Simulation summary

At the rev-vdW-DF2 level, the band of the Si-O stretch of OH bonded to Hf and Si (one mode per cell) at the reacting site after the step O-HfI3* + H → O-HfI2* + HI (earlier: HfI4 binds at O-H and loses I as HI) on Q³ α-cristobalite SiO2(101) surface (4.9 SiOH nm⁻²) (1.6 nm² per periodic cell) (remark: not checked against measurements; the product may have lower forms; less sure, as it couples to atoms that were held) shows an out-of-plane IR intensity per cell of 41 km/mol.